Relaxed structures from a DFT study of one triplet O2 molecule in amorphous Na2Si2O5

They can include metastable forms, forms that only their symmetry keeps from distorting, and reference structures, such as a clean host or a free molecule. Many lattices were held, and may come from another functional. Learned potentials proposed many of the starting structures, and made any amorphous part.

A cell of the film with one added O2 (24 Na, 62 O and 24 Si atoms, net moment 2 μB), relaxed in r2SCAN+rVV10:
110
Lattice="10.5863 -0.2178 0.1913 -0.2059 11.5864 0.1078 0.2022 0.1109 12.012" pbc="T T T"
O 6.317 1.412 0.231
O 6.958 6.838 0.438
O 6.865 8.062 0.533
O 4.778 3.468 0.646
Na 1.03 5.832 0.59
O 2.237 0.597 0.839
O 9.85 2.367 0.974
Si 9.089 3.729 1.076
Na 3.883 10.816 1.058
O 7.441 3.605 1.151
Si 4.2 4.957 1.196
O 3.817 8.168 1.294
Na 10.371 0.277 1.529
O 9.244 9.766 1.508
O 2.682 4.794 1.663
Na 2.775 2.515 1.776
O 5.24 5.436 2.287
O 8.816 7.266 2.346
O 9.444 4.613 2.471
O 1.615 7.814 2.747
Si 3.224 8.221 2.822
Si 8.873 8.894 2.755
Na 6.077 3.502 3.029
Na 6.13 7.215 3.104
O 3.179 9.848 3.099
Si 9.064 5.964 3.269
O 7.448 9.184 3.5
O 4.023 2.837 3.651
Na 3.552 5.173 3.927
O 4.033 7.462 3.936
O 10.05 8.892 3.943
Si 0.577 7.936 3.992
O 7.731 5.78 4.186
O 10.356 6.285 4.227
O 5.377 10.575 4.261
O 3.281 0.365 4.437
Si 3.782 10.499 4.47
Na 10.525 3.617 4.706
Si 3.844 1.84 4.849
Si 6.851 10.072 4.785
O 7.775 11.417 4.877
O 6.876 3.515 5.128
O 9.942 1.619 5.4
O 1.218 8.185 5.43
Si 7.596 4.939 5.602
O 5.229 1.529 5.681
O 3.392 9.645 5.772
O 2.739 2.361 5.939
Si 8.843 0.624 5.954
Na 4.721 7.796 6.143
O 6.757 9.173 6.093
Na 1.124 0.575 6.242
O 1.328 4.554 6.186
Si 6.416 2.423 6.26
O 4.001 4.679 6.337
O 8.96 4.683 6.305
Na 9.778 9.216 6.439
O 6.409 5.73 6.473
Na 0.113 6.282 6.647
Si 2.138 8.966 6.636
Si 2.62 3.823 6.669
O 7.627 1.512 6.797
O 9.124 11.151 7.137
O 1.239 10.081 7.308
Na 10.136 3.071 7.443
Si 5.282 4.873 7.36
O 5.936 3.351 7.535
O 2.753 7.85 7.583
Na 7.323 7.637 7.719
O 9.519 7.601 7.865
Na 7.099 10.677 7.975
O 3.33 0.896 8.32
O 0.729 1.622 8.283
O 2.7 3.478 8.301
O 4.905 5.554 8.716
Si 2.157 1.985 8.804
Na 7.625 2.636 9.016
O 4.818 10.363 9.026
Na 10.341 10.811 9.003
Na 2.653 6.214 9.073
Si 4.207 0.101 9.408
Si 9.773 7.364 9.412
O 0.284 6.258 9.491
Na 1.948 9.074 9.483
O 9.506 3.675 9.55
O 7.014 8.973 9.561
O 5.35 1.14 9.957
O 8.544 6.318 10.004
Na 4.461 3.573 10.052
O 7.997 0.56 10.152
Si 5.678 9.499 10.187
Si 9.627 5.064 10.268
O 10.182 8.635 10.275
Na 6.329 6.044 10.367
O 2.318 2.016 10.452
Na 10.022 1.741 10.656
O 6.661 3.756 10.662
O 3.007 11.149 10.705
O 4.706 8.36 10.771
Si 6.615 0.588 10.911
O 0.397 11.577 11.118
Si 2.049 0.583 11.32
Na 8.64 10.022 11.266
O 2.241 7.646 11.399
O 5.91 10.629 11.417
O 4.405 6.057 11.843
Si 3.759 7.576 11.836
O 9.76 4.92 11.921
Na 0.602 9.278 12.039
Si 6.49 3.181 12.113

A cell of the film with one added O2 (24 Na, 62 O and 24 Si atoms, net moment 2 μB), relaxed in r2SCAN+rVV10:
110
Lattice="10.5863 -0.2178 0.1913 -0.2059 11.5864 0.1078 0.2022 0.1109 12.012" pbc="T T T"
O 6.332 1.438 0.184
O 4.802 3.499 0.6
Na 1.053 5.835 0.599
O 2.319 0.593 0.764
O 9.841 2.379 0.881
Si 9.105 3.752 1.011
Na 3.932 10.814 1.028
O 7.46 3.634 1.095
Si 4.254 4.992 1.169
Na 10.288 0.258 1.326
O 3.834 8.214 1.256
O 9.176 9.744 1.389
O 2.736 4.833 1.637
Na 2.899 2.529 1.67
O 5.307 5.453 2.251
O 8.672 7.274 2.282
O 9.446 4.634 2.409
O 1.622 7.858 2.689
Si 8.815 8.909 2.663
Si 3.234 8.255 2.783
Na 6.162 3.54 3.016
O 1.026 2.182 3.106
Na 6.154 7.244 3.056
O 3.198 9.882 3.067
Si 9.021 5.98 3.197
O 0.64 1.043 3.366
O 7.423 9.261 3.443
O 4.104 2.845 3.598
O 10.019 8.916 3.82
Na 3.603 5.182 3.874
O 4.039 7.482 3.889
Si 0.554 7.979 3.907
O 7.722 5.748 4.147
O 10.327 6.334 4.125
O 5.378 10.635 4.26
O 3.279 0.4 4.42
Si 3.783 10.538 4.443
Na 10.516 3.718 4.73
O 7.986 -0.119 4.772
Si 3.852 1.878 4.806
Si 6.855 10.122 4.759
O 6.902 3.511 5.158
O 1.174 8.246 5.353
O 9.849 1.745 5.503
Si 7.614 4.952 5.592
O 5.194 1.567 5.701
O 3.385 9.662 5.728
O 2.717 2.436 5.851
Si 8.797 0.671 5.997
Na 4.716 7.827 6.094
O 6.777 9.198 6.051
Na 1.107 0.626 6.21
O 1.339 4.629 6.191
Si 6.386 2.444 6.287
O 4.017 4.728 6.305
O 8.985 4.749 6.295
O 6.424 5.757 6.445
Na 9.739 9.251 6.385
Si 2.633 3.877 6.628
Na 0.136 6.363 6.636
Si 2.11 8.997 6.57
O 7.551 1.49 6.852
O 9.124 11.18 7.135
O 1.227 10.122 7.243
Si 5.288 4.927 7.341
Na 10.176 3.148 7.442
O 5.916 3.397 7.547
O 2.701 7.864 7.511
Na 7.293 7.645 7.696
O 9.486 7.65 7.831
Na 7.111 10.684 7.968
O 3.37 0.917 8.247
O 0.762 1.652 8.245
O 2.738 3.497 8.251
Si 2.199 2.003 8.749
O 4.923 5.633 8.689
Na 7.638 2.653 8.993
Na 2.647 6.249 9.028
O 4.868 10.377 8.971
Na 10.371 10.823 8.968
Si 4.24 0.113 9.337
O 0.284 6.294 9.417
Si 9.772 7.404 9.37
Na 1.957 9.087 9.433
O 9.505 3.714 9.52
O 7.038 8.972 9.56
O 5.376 1.148 9.91
Na 4.506 3.584 9.963
O 8.558 6.367 10.003
O 8.021 0.566 10.12
Si 9.641 5.105 10.229
O 10.219 8.671 10.22
Si 5.696 9.516 10.158
O 2.373 2.024 10.395
Na 6.357 6.117 10.401
Na 10.054 1.767 10.576
O 6.678 3.788 10.616
O 3.024 11.142 10.61
O 4.709 8.392 10.737
Si 6.636 0.602 10.875
O 0.434 11.602 11.072
Na 8.636 10.006 11.177
Si 2.099 0.588 11.257
O 2.259 7.637 11.369
O 5.929 10.644 11.388
O 4.469 6.104 11.828
Si 3.778 7.598 11.808
O 9.8 4.956 11.878
Na 0.615 9.284 11.997
Si 6.508 3.208 12.064

A cell of the film with one added O2 (24 Na, 62 O and 24 Si atoms, net moment 2 μB), relaxed in r2SCAN+rVV10:
110
Lattice="10.5863 -0.2178 0.1913 -0.2059 11.5864 0.1078 0.2022 0.1109 12.012" pbc="T T T"
O 6.247 1.383 0.25
O 4.768 3.468 0.721
O 2.285 0.563 0.828
Na 1.028 5.992 0.935
O 9.842 2.357 0.994
Si 9.075 3.718 1.092
Na 3.93 10.794 1.122
O 7.433 3.557 1.151
Si 4.27 4.966 1.318
O 3.845 8.196 1.355
Na 10.361 0.253 1.512
O 9.191 9.73 1.491
Na 2.825 2.502 1.783
O 2.762 4.858 1.85
O 8.684 7.24 2.349
O 5.354 5.394 2.383
O 9.386 4.591 2.505
O 1.596 7.789 2.749
Si 8.813 8.872 2.745
Si 3.206 8.21 2.864
Na 6.163 3.429 3.067
Na 6.124 7.236 3.149
O 3.122 9.832 3.152
Si 8.991 5.949 3.284
O 7.41 9.207 3.511
O 4.096 2.782 3.648
O 10.009 8.864 3.914
Na 3.663 5.144 4.018
O 4.008 7.447 3.977
Si 0.542 7.921 3.985
O 10.316 6.277 4.197
O 7.702 5.77 4.253
O 5.337 10.569 4.286
O 3.252 0.354 4.475
Si 3.745 10.487 4.51
Na 10.518 3.632 4.779
Si 6.817 10.08 4.809
Si 3.845 1.824 4.86
O 7.725 11.434 4.91
O 6.854 3.503 5.201
O 9.898 1.63 5.436
O 1.178 8.178 5.423
Si 7.582 4.926 5.666
O 5.19 1.52 5.759
O 3.362 9.632 5.812
O 2.693 2.384 5.878
Si 8.807 0.628 5.989
O 6.731 9.168 6.109
Na 1.093 0.566 6.219
Na 4.684 7.796 6.179
Si 6.384 2.412 6.33
O 1.31 4.558 6.291
O 3.993 4.668 6.376
O 8.95 4.674 6.362
Na 9.725 9.198 6.446
O 6.396 5.721 6.534
Si 2.09 8.95 6.646
Si 2.614 3.801 6.691
Na 0.095 6.288 6.718
O 7.595 1.497 6.858
O 9.098 11.138 7.149
O 1.183 10.064 7.302
Si 5.263 4.872 7.417
Na 10.139 3.074 7.515
O 5.91 3.345 7.605
O 2.695 7.829 7.591
Na 7.269 7.628 7.758
O 9.454 7.601 7.894
Na 7.092 10.654 8.006
O 3.324 0.757 8.277
O 0.728 1.572 8.275
O 2.755 3.356 8.284
Si 2.18 1.875 8.768
O 4.884 5.561 8.768
O 4.843 10.279 9.046
Na 10.326 10.769 9.006
Na 7.64 2.641 9.064
Na 2.618 6.201 9.073
Si 4.196 0.003 9.403
Si 9.729 7.371 9.438
O 0.251 6.277 9.495
Na 1.927 9.01 9.522
O 9.509 3.68 9.626
O 7.055 8.951 9.617
O 5.317 1.065 9.959
Na 4.485 3.46 9.974
O 8.522 6.326 10.074
O 7.981 0.563 10.19
Si 5.706 9.454 10.231
Si 9.623 5.082 10.324
O 10.179 8.64 10.284
O 2.371 1.874 10.404
Na 6.315 6.049 10.484
Na 10.039 1.72 10.68
O 6.611 3.721 10.686
O 2.996 11.028 10.695
O 2.341 4.569 10.766
O 4.756 8.307 10.83
Si 6.588 0.561 10.932
O 0.397 11.532 11.158
Si 2.073 0.496 11.32
Na 8.642 10.014 11.272
O 2.269 7.631 11.488
O 5.919 10.594 11.452
O 1.751 4.064 11.721
Si 3.792 7.565 11.911
O 9.748 4.948 11.978
O 4.478 6.075 11.983
Na 0.593 9.27 12.05
Si 6.452 3.154 12.141

A cell of the film with one added O2 (24 Na, 62 O and 24 Si atoms, net moment 2 μB), relaxed in r2SCAN+rVV10:
110
Lattice="11.727 -0.1606 0.0429 -0.1636 11.0935 -0.3904 0.0427 -0.3998 11.1736" pbc="T T T"
Si 6.02 8.595 -0.183
O 5.531 1.463 0.001
O 4.48 8.386 0.208
O 6.3 5.545 0.514
Na 0.055 10.587 0.485
Na 0.748 7.031 0.7
Na 9.596 7.565 0.981
O 6.991 8.473 1.138
Na 10.874 2.735 1.273
O 1.029 1.634 1.387
Na 7.785 3.824 1.42
Na 2.078 4.571 1.421
Si 3.706 8.111 1.62
O 3.607 1.377 1.732
Si 5.244 1.664 1.683
O 2.821 6.809 1.686
O 11.618 4.878 1.806
O 5.575 3.198 1.93
O 11.393 8.591 1.929
O 2.915 9.511 1.947
Na 4.866 5.399 2.081
O 6.104 0.608 2.477
Si 2.172 1.651 2.49
O 4.91 8.045 2.749
Si 6.53 8.286 2.732
O 9.459 6.154 2.81
Na 8.214 0.219 2.954
O 9.119 2.325 2.966
Si 10.947 5.44 3.111
O 2.266 3.075 3.279
O 6.972 6.782 3.268
Si 2.399 10.065 3.37
Si 11.567 8.306 3.49
O 1.928 0.433 3.577
O 7.094 9.45 3.628
O 10.762 0.311 3.832
O 0.074 6.818 3.762
O 7.92 4.438 4.001
O 4.068 4.904 4.026
Si 8.27 6.067 3.955
O 1.343 9.015 4.007
Si 9.179 3.338 4.165
Na 5.903 3.391 4.201
O 10.524 4.297 4.251
Na 2.367 6.623 4.363
Na 5.714 0.054 4.511
Si 3.211 3.65 4.541
O 10.55 8.908 4.543
O 3.546 10.19 4.518
O 11.171 0.924 4.814
Na 5.293 6.439 5.012
O 4.066 2.458 5.175
Na 8.516 8.987 5.232
O 8.585 6.625 5.393
O 2.101 4.371 5.534
O 9.015 2.738 5.698
Na 0.325 10.26 5.746
O 3.929 7.916 5.915
Si 3.864 9.478 5.968
Na 10.649 7.388 6.28
O 5.252 10.329 6.322
O 7.625 0.627 6.543
Na 9.907 4.886 6.704
O 0.33 5.897 6.799
Si 8.153 2.128 6.935
Si 1.222 4.612 6.854
O 5.594 5.451 6.996
O 2.777 10.132 7.043
Na 3.912 1.362 7.056
O 6.819 3.038 7.071
O 0.357 3.213 7.096
Si 6.684 10.58 7.076
Na 7.288 7.004 7.346
O 7.562 9.299 7.293
O 11.399 8.997 7.687
Si 5.91 4.165 7.84
Na 3.797 6.621 7.768
O 0.182 0.619 7.862
O 2.293 4.738 8.156
O 9.321 6.657 8.167
Si 0.59 2.125 8.265
O 9.071 2.065 8.272
O 4.564 3.34 8.386
Na 0.72 7.285 8.54
O 2.212 2.163 8.604
Si 11.561 10.274 8.618
Na 9.265 8.769 8.672
Si 2.677 9.694 8.665
O 6.459 0.304 8.857
O 2.74 8.158 8.899
Si 3.043 3.566 9.022
O 10.043 4.368 9.002
O 6.777 4.54 9.18
O 1.347 10.436 9.316
O 3.896 10.593 9.35
Si 9.855 2.864 9.536
Si 9.85 5.936 9.485
O 11.426 2.323 9.612
O 10.427 10.465 9.73
O 6.523 7.122 9.853
Si 5.577 -0.171 10.153
Na 8.586 0.431 10.261
O 11.056 6.62 10.26
O 6.276 9.675 10.348
Si 7.049 5.625 10.383
O 3.107 3.645 10.589
O 8.639 5.814 10.624
Na 2.523 1.226 10.809
Na 5.35 3.324 10.845
O 9.124 2.539 10.894

A cell of the film with one added O2 (24 Na, 62 O and 24 Si atoms, net moment 2 μB), relaxed in r2SCAN+rVV10:
110
Lattice="11.727 -0.1606 0.0429 -0.1636 11.0935 -0.3904 0.0427 -0.3998 11.1736" pbc="T T T"
Si 5.856 8.51 -0.119
O 5.561 1.436 0.048
O 9.061 9.618 0.156
O 4.33 8.234 0.288
Na 0.084 10.576 0.328
O 6.487 5.466 0.583
Na 0.806 6.974 0.613
O 8.954 10.691 0.752
Na 9.702 7.417 0.936
O 6.816 8.399 1.202
Na 10.879 2.693 1.331
O 1.059 1.607 1.376
Na 7.797 3.738 1.52
Na 2.095 4.534 1.515
Si 5.26 1.64 1.729
Si 3.601 8.023 1.731
O 3.628 1.292 1.798
O 11.626 4.876 1.823
O 2.703 6.737 1.833
O 11.464 8.563 1.803
O 5.538 3.19 1.953
O 2.862 9.46 2.011
Na 4.925 5.369 2.133
O 6.179 0.643 2.531
Si 2.172 1.593 2.51
O 9.39 6.056 2.737
O 4.811 7.926 2.848
Si 6.424 8.221 2.805
O 9.222 2.226 3.099
Si 10.909 5.442 3.099
Na 8.213 0.158 3.253
O 2.272 3.009 3.319
O 6.915 6.714 3.332
Si 11.499 8.364 3.382
Si 2.331 10.034 3.417
O 1.843 0.401 3.612
O 6.949 9.391 3.711
O -0.077 6.888 3.757
Si 8.257 6.013 3.942
O 7.958 4.372 4.042
O 1.235 9.021 4.041
O 4.041 4.834 4.097
Si 9.24 3.298 4.243
Na 5.992 3.363 4.193
O 10.554 4.309 4.278
O 10.407 9.076 4.288
Na 5.547 0.196 4.534
Si 3.313 3.482 4.546
Na 2.224 6.652 4.506
O 3.494 10.154 4.537
O 4.248 2.249 4.976
Na 5.191 6.435 5.062
Na 8.465 8.925 5.219
O 8.683 6.609 5.335
Na 0.028 10.589 5.455
O 9.095 2.733 5.794
O 2.336 3.883 5.809
O 3.924 7.944 6.019
Si 3.859 9.506 6.002
Na 10.792 7.44 6.083
O 5.242 10.379 6.321
O 0.737 6.007 6.492
O 7.662 0.619 6.608
Na 10.183 4.865 6.65
Si 1.423 4.646 6.879
Na 3.801 1.441 6.996
Si 8.172 2.126 6.995
O 5.642 5.469 7.029
O 2.788 10.213 7.05
O 6.835 3.039 7.082
Si 6.675 10.556 7.091
O 0.293 3.482 7.253
Na 7.434 6.921 7.274
O 7.518 9.243 7.266
O 11.409 9.16 7.456
O 0.191 0.811 7.736
Si 5.938 4.169 7.861
O 9.572 6.701 8.002
Na 3.949 6.759 7.965
Si 0.567 2.279 8.299
O 2.37 4.864 8.256
O 9.039 2.058 8.364
O 4.576 3.353 8.384
Na 0.719 7.385 8.381
Si 11.552 10.413 8.424
O 2.185 2.288 8.633
Na 9.308 8.815 8.551
Si 2.64 9.796 8.655
O 6.474 0.225 8.914
O 2.691 8.268 8.944
O 9.959 4.386 8.987
Si 3.09 3.636 9.076
O 6.795 4.513 9.216
O 1.281 10.553 9.221
Si 9.908 5.984 9.386
O 10.387 10.586 9.503
Si 9.825 2.902 9.591
O 11.4 2.37 9.666
O 3.99 -0.381 9.765
O 6.329 7.037 9.905
Si 5.532 -0.191 10.19
O 11.147 6.574 10.181
Na 8.536 0.515 10.259
Si 7.064 5.624 10.4
O 8.63 6.045 10.444
O 6.077 9.58 10.398
O 3.188 3.678 10.644
Na 2.543 1.281 10.815
Na 5.431 3.298 10.883
O 9.118 2.605 10.966

A cell of the film with one added O2 (24 Na, 62 O and 24 Si atoms, net moment 2 μB), relaxed in r2SCAN+rVV10:
110
Lattice="11.727 -0.1606 0.0429 -0.1636 11.0935 -0.3904 0.0427 -0.3998 11.1736" pbc="T T T"
Si 5.99 8.532 -0.166
O 5.443 1.412 0.028
Na 1.173 7.721 0.199
O 8.503 0.522 0.315
O 4.454 8.313 0.251
Na 11.502 10.554 0.444
O 6.406 5.426 0.499
O 8.917 10.786 0.625
Na 9.704 7.437 0.95
O 6.948 8.375 1.158
O 0.951 1.599 1.394
Na 10.711 2.533 1.444
Na 7.717 3.647 1.426
Si 5.155 1.635 1.699
Na 2.243 4.663 1.74
O 2.744 6.843 1.695
Si 3.7 8.089 1.679
O 3.52 1.321 1.777
O 11.629 4.679 1.824
O 11.478 8.555 1.761
O 5.448 3.185 1.912
O 2.943 9.51 1.995
Na 5.065 5.415 2.149
Si 2.075 1.596 2.515
O 6.042 0.66 2.564
O 9.417 6.006 2.734
O 4.894 7.954 2.8
Si 6.519 8.19 2.75
Na 8.13 0.132 3.113
O 9.143 2.142 3.118
Si 10.92 5.334 3.067
O 6.948 6.675 3.274
Si 11.526 8.261 3.331
O 2.183 2.988 3.353
Si 2.313 10.022 3.39
O 1.783 0.368 3.593
O -0.006 6.776 3.663
O 7.05 9.354 3.655
O 4.015 4.837 3.932
Si 8.261 5.947 3.92
O 7.894 4.319 3.99
O 1.257 8.944 3.967
Na 5.876 3.214 4.19
Si 9.165 3.239 4.236
O 10.494 4.233 4.259
O 10.422 8.91 4.27
Na 2.272 6.635 4.426
Na 5.626 -0.125 4.484
Si 3.181 3.613 4.548
O 3.419 10.153 4.569
Na 5.206 6.361 5.036
O 4.022 2.455 5.249
Na 8.481 8.898 5.235
O 8.619 6.518 5.348
O 2.121 4.423 5.521
Na 0.009 10.462 5.453
O 8.976 2.719 5.793
O 3.828 7.839 5.918
Si 3.817 9.405 5.982
Na 10.657 7.416 6.112
O 5.235 10.223 6.23
O 7.572 0.572 6.565
Na 9.92 4.887 6.634
O 0.314 5.927 6.696
Si 1.204 4.647 6.808
Si 8.071 2.071 6.991
O 0.34 3.253 7.032
O 5.556 5.431 7.022
Na 3.967 1.307 7.115
O 6.709 2.962 7.095
O 2.842 10.045 7.139
Si 6.615 10.506 7.072
O 7.473 9.207 7.26
Na 7.368 6.913 7.352
O 11.414 9.066 7.436
O 0.178 0.665 7.726
Si 5.886 4.15 7.869
Na 3.779 6.65 7.86
O 2.228 4.771 8.148
Si 0.565 2.148 8.186
O 9.497 6.772 8.158
O 8.956 2 8.337
Na 0.545 7.372 8.347
Si 11.564 10.282 8.448
O 4.528 3.406 8.524
O 2.182 2.189 8.57
Na 9.104 8.926 8.722
Si 2.641 9.63 8.737
O 6.258 0.22 8.802
O 9.925 4.314 8.876
Si 2.963 3.6 9.029
O 2.553 8.093 9.05
O 6.849 4.529 9.136
O 1.31 10.457 9.225
Si 9.904 5.88 9.409
O 11.399 2.365 9.533
Si 9.766 2.814 9.525
O 3.835 10.466 9.506
O 10.477 10.438 9.583
O 6.471 7.047 9.873
Si 5.542 -0.236 10.19
O 11.243 6.264 10.205
Si 7.103 5.58 10.37
O 6.224 9.597 10.362
O 8.687 5.895 10.539
O 2.845 3.729 10.601
Na 2.453 1.151 10.816
Na 0.394 4.409 10.759
Na 5.231 3.316 10.877
O 9.232 2.741 10.992

A cell of the film with one added O2 (24 Na, 62 O and 24 Si atoms, net moment 2 μB), relaxed in r2SCAN+rVV10:
110
Lattice="11.727 -0.1606 0.0429 -0.1636 11.0935 -0.3904 0.0427 -0.3998 11.1736" pbc="T T T"
Si 5.946 8.602 -0.245
O 9.086 9.661 0.004
O 4.406 8.413 0.153
Na 0.12 10.629 0.322
O 6.265 5.614 0.392
Na 0.788 7.007 0.552
Na 8.101 1.454 0.892
Na 9.676 7.484 0.864
O 9.189 10.526 0.882
Na 11.029 2.761 1.042
O 6.885 8.404 1.085
O 1.192 1.666 1.231
Na 7.857 4.321 1.354
Na 2.094 4.538 1.372
Si 5.348 1.696 1.635
O 2.783 6.737 1.551
Si 3.644 8.051 1.552
O 11.654 4.9 1.727
O 3.748 1.305 1.823
O 5.661 3.245 1.817
O 11.443 8.572 1.774
O 2.838 9.434 1.919
Na 4.791 5.369 1.971
O 6.38 0.743 2.383
Si 2.237 1.62 2.425
O 9.409 6.059 2.652
O 4.838 7.919 2.688
Si 6.452 8.195 2.671
O 9.242 2.175 2.935
Si 10.933 5.436 3.012
O 2.281 3.03 3.24
O 6.949 6.691 3.206
Si 11.48 8.356 3.348
Si 2.305 10.03 3.314
Na 8.354 0.057 3.432
O 1.834 0.4 3.468
O 6.952 9.353 3.609
O -0.069 6.874 3.704
O 7.977 4.344 3.877
Si 8.271 5.988 3.86
O 4.042 4.863 3.978
O 1.214 9.041 3.985
Si 9.248 3.257 4.082
Na 5.971 3.426 4.099
O 10.559 4.269 4.147
Na 5.536 0.181 4.334
O 10.381 9.046 4.271
O 3.471 10.18 4.426
Si 3.29 3.542 4.476
Na 2.183 6.671 4.585
O 4.219 2.318 4.943
Na 5.193 6.471 4.914
Na 8.422 8.842 5.161
O 8.66 6.544 5.277
Na 0.018 10.529 5.486
O 9.073 2.701 5.63
O 2.275 4.037 5.674
O 3.888 7.946 5.87
Si 3.871 9.512 5.877
Na 10.712 7.451 6.114
O 5.274 10.358 6.124
O 7.656 0.626 6.451
O 0.619 6.005 6.514
Na 10.102 4.86 6.594
Si 1.355 4.65 6.832
Na 3.871 1.416 6.943
Si 8.158 2.129 6.863
O 6.827 3.059 6.948
O 5.599 5.469 6.867
O 2.865 10.215 6.987
Si 6.669 10.579 6.956
O 0.285 3.429 7.178
Na 7.361 6.964 7.24
O 7.499 9.263 7.162
O 11.403 9.141 7.471
O 0.187 0.775 7.74
Si 5.91 4.182 7.712
Na 3.897 6.723 7.796
O 9.456 6.76 8.026
O 9.021 2.086 8.223
O 2.339 4.848 8.185
Si 0.536 2.26 8.271
O 4.559 3.36 8.262
Na 0.675 7.386 8.389
Si -0.119 10.541 8.405
O 2.163 2.281 8.589
Na 9.214 8.96 8.587
Si 2.711 9.753 8.585
O 6.383 0.287 8.718
O 2.706 8.216 8.825
O 9.906 4.384 8.894
Si 3.083 3.627 8.993
O 6.758 4.586 9.06
O 1.379 10.532 9.16
Si 9.843 5.967 9.355
O 3.902 10.618 9.354
Si 9.737 2.883 9.495
O 11.332 2.381 9.613
O 10.538 10.566 9.615
O 6.403 7.162 9.733
Si 5.614 -0.163 10.073
Si 6.994 5.695 10.248
O 11.091 6.533 10.154
O 6.253 9.678 10.316
O 8.584 5.95 10.457
O 3.231 3.657 10.557
Na 2.68 1.232 10.709
Na 5.477 3.31 10.73
O 9.041 2.706 10.901
O 5.634 1.068 11.119

A cell of the film with one added O2 (24 Na, 62 O and 24 Si atoms, net moment 2 μB), relaxed in r2SCAN+rVV10:
110
Lattice="11.727 -0.1606 0.0429 -0.1636 11.0935 -0.3904 0.0427 -0.3998 11.1736" pbc="T T T"
Si 5.988 8.613 -0.141
O 5.546 1.441 0.041
O 4.445 8.443 0.253
O 6.176 5.605 0.523
Na 0.115 10.573 0.55
Na 0.72 6.997 0.748
Na 8.175 1.169 0.869
Na 9.562 7.599 0.988
Na 11.011 2.722 1.104
O 6.946 8.448 1.188
O 1.183 1.642 1.348
Na 7.797 4.183 1.419
Na 2.065 4.515 1.462
O 2.809 6.725 1.624
Si 3.66 8.047 1.632
Si 5.345 1.66 1.736
O 11.613 4.834 1.836
O 3.75 1.247 1.938
O 5.605 3.212 1.948
O 11.342 8.578 1.98
O 2.814 9.402 2.009
Na 4.763 5.355 2.121
O 6.388 0.705 2.467
Si 2.242 1.591 2.528
O 9.419 6.103 2.795
O 4.856 7.958 2.771
Si 6.47 8.227 2.771
O 9.183 2.179 2.989
Si 10.913 5.4 3.12
O 2.298 3.01 3.326
O 6.949 6.726 3.303
Si 2.293 9.992 3.414
Si 11.468 8.282 3.541
O 1.844 0.363 3.557
Na 8.313 0.164 3.693
O 6.97 9.378 3.721
O -0.002 6.791 3.796
O 7.913 4.349 3.91
Si 8.248 5.985 3.96
Si 9.168 3.257 4.14
O 4.018 4.865 4.122
O 1.226 8.99 4.1
Na 5.909 3.41 4.247
O 10.485 4.251 4.252
Na 5.523 0.106 4.425
O 3.449 10.147 4.541
Si 3.224 3.561 4.608
Na 2.215 6.567 4.65
O 10.419 8.875 4.572
O 11.631 1.722 4.823
O 10.978 0.695 4.973
Na 5.224 6.45 5.039
O 4.127 2.354 5.159
Na 8.399 8.793 5.302
O 8.569 6.476 5.422
O 8.941 2.693 5.68
O 2.109 4.146 5.677
Na 0.192 10.213 5.846
O 3.853 7.895 5.959
Si 3.817 9.461 5.993
O 5.211 10.316 6.264
Na 10.594 7.372 6.386
O 7.59 0.593 6.523
Na 9.921 4.823 6.744
O 0.393 5.887 6.76
Si 8.098 2.096 6.947
Si 1.215 4.56 6.946
O 5.546 5.422 7.002
Na 3.907 1.344 7.111
O 6.768 3.013 7.095
O 2.777 10.127 7.105
Si 6.626 10.552 7.061
O 0.26 3.241 7.264
O 7.463 9.245 7.287
Na 7.274 6.947 7.402
Na 3.791 6.617 7.838
O 11.346 8.993 7.789
Si 5.854 4.141 7.856
O 0.123 0.613 7.989
O 9.309 6.694 8.244
O 9.015 2.048 8.27
O 2.257 4.737 8.26
Si 0.499 2.121 8.412
O 4.507 3.311 8.401
Na 0.66 7.26 8.607
O 2.131 2.169 8.717
Si 2.672 9.667 8.721
Si 11.539 10.251 8.75
O 6.352 0.291 8.809
Na 9.123 8.9 8.806
O 2.7 8.127 8.939
O 9.884 4.327 9.041
Si 3.012 3.547 9.102
O 6.7 4.552 9.203
O 1.362 10.422 9.376
O 3.899 10.54 9.435
Si 9.782 5.898 9.543
Si 9.7 2.809 9.588
O 11.294 2.314 9.736
O 6.459 7.152 9.865
O 10.485 10.417 9.928
Si 5.596 -0.185 10.164
O 11.022 6.492 10.334
Si 6.956 5.653 10.397
O 6.298 9.686 10.4
O 3.145 3.607 10.664
O 8.547 5.817 10.673
Na 2.669 1.152 10.838
Na 5.379 3.299 10.873
O 8.972 2.573 10.969
